Calculations on the (100) surface of Sn3O4 [P21/c] with r²SCAN+rVV10 yield an IP of 5.31 eV.

Calculations on Cs2Sb2TeS3 [No. 2] with r²SCAN+rVV10 yield a G of 10 GPa and a tensile modulus of 25 GPa.

Calculations on the (110) surface plane of Ag8PbMg16CdGa6S32 [No. 111] with r²SCAN (remark: may be polar) yield a surface formation energy of 0.57 J/m2.

With r²SCAN, we obtain for Ag3AsS4 [Pmn21] a bulk modulus of 47 GPa.

Calculations on Th3UC4 [No. 65] with r²SCAN yield a mass per unit volume of 11.17 g/cm^3, an energy above the convex hull of competing phases of 27 meV per atom, a crystal binding energy relative to isolated atoms of 7.08 eV per atom and a DOS at EF of 0.57 per eV per atom.

With r²SCAN, we obtain for TiMoCoSi2 [No. 44] a G of 127 GPa and a tensile modulus of 317 GPa.

Calculations on K(HNO3)2(NO3) [No. 1] (no spin) with r²SCAN+rVV10 yield a heat of formation of -0.69 eV per atom.

With PBE0, we obtain for Ca5La2Ti8O24 [No. 6] a calculated E_gap of 4.59 eV.

Calculations on the (10-10) surface of Ni3Sn2Ir4Te6 [P-3m1] with PET-MAD, on structures that it relaxed and DFT didn't (remark: on the Te side of (10−10), next to Ir) yield a machine-learned force field (MLFF) energy of side-by-side H2 dissociation products at MLFF-optimized geometries of -0.38 eV.

With r²SCAN+rVV10, we obtain for the (105) surface plane of Li2NbO3 [No. 71] a work function φ of 2.32 eV.

With r²SCAN, we obtain for the neutral Va_O defect in KMg2V4Si8O24 [No. 3] (O-rich) a formation energy of 5.55 eV.

Calculations on NiTc2O8 [No. 164] with r²SCAN+U+rVV10 yield a mass per unit volume of 3.88 g/cm^3 and an energy above the convex hull of competing phases of -92 meV per atom.

With r²SCAN, we obtain for Hf2ZrTaO3NS4 [No. 1] a mass per unit volume of 7.48 g/cm^3 and a crystal binding energy relative to isolated atoms of 6.64 eV per atom.

Calculations on Ru4Zn2Si3 [No. 123] with r²SCAN yield a mass per unit volume of 8.96 g/cm^3, an energy above the convex hull of competing phases of 24 meV per atom, a crystal binding energy relative to isolated atoms of 5.17 eV per atom and a DOS at EF of 0.37 per eV per atom.

Calculations on Sc17Ti4Ta4C21 [P-1] with r²SCAN yield a mass per unit volume of 5.24 g/cm^3 and a DOS at EF of 0.203 per eV per atom.

Calculations on the (116) surface plane of chalcopyrite ZnSiSb2 with r²SCAN yield a surface formation energy of 0.63 J/m2.

With r²SCAN, we obtain for TlAg2Zn2(AsO4)3 [No. 15] a G of 34 GPa and a tensile modulus of 92 GPa.

With r²SCAN, we obtain for RbCu2I3 [No. 63] a mass per unit volume of 4.73 g/cm^3, an energy above the convex hull of competing phases of 9 meV per atom and a crystal binding energy relative to isolated atoms of 2.76 eV per atom.

Calculations on Ti2TaW2C5 [R-3m] with r²SCAN yield a G of 195 GPa and a tensile modulus of 488 GPa.

With r²SCAN, we obtain for La3Al2O7 [No. 139] a net magnetic moment μ of 0.00 Bohr magnetons per atom.

Calculations on NbPd3 [P63/mmc] with PBEsol yield a bulk modulus of 226 GPa.

With r²SCAN+rVV10, we obtain for BaLu2Hf4S12 [P-3] a G of 25 GPa and a tensile modulus of 61 GPa.

Calculations on SiAs2O7 [No. 4] with r²SCAN yield a heat of formation of -1.70 eV per atom.

Calculations on RbKNb2Te4 [No. 164] with r²SCAN+rVV10 yield a heat of formation of -0.79 eV per atom.